First-principles data

InScNP in P3m1 was studied in DFT-LDA (remark: without LO-TO splitting), where its highest zone-center phonon equals 482 cm⁻¹.
monoclinic MgSn₂ZnO₄ in Pm, #6 was studied in MACE-MPA-0 (machine-learned potential) (remark: without LO-TO splitting), where its highest zone-center phonon equals 545 cm⁻¹.
Within DFT (PBEsol), CdZnSSe in Pmc21 (+2.4% uniaxial strain along [010], other dimensions held) (remark: without LO-TO splitting) is found to have a highest zone-center phonon of 273 cm⁻¹.
tetragonal aluminum orthoniobate (AlNbO₄) in P4̄m2, #115 (external pressure of 5 GPa) was studied in DFT (PBE) (remark: without LO-TO splitting), where its highest zone-center phonon equals 733 cm⁻¹.